Computed values

At the B3LYP-D4/C-PCM with no outer waters level, aqueous [TiO(C9H7NO)(H2O)4]²⁺ (distorted octahedral, singlet, ligand bound by 1 phenolic O, protonated at ring N; ligand, in any protonation state: 8-hydroxyquinolinate) shows a bond length Ti–O(phenolic) of 1.853 Å, a length of the terminal Ti–oxo bond of 1.635 Å, a shortest Ti–OH2 bond length of 2.111 Å and a longest Ti–OH2 bond length of 2.503 Å.